Calculations on Mo2AlCo5 [Amm2] with HSE06 yield a magnetic moment per atom of 1.1 Bohr magnetons per atom.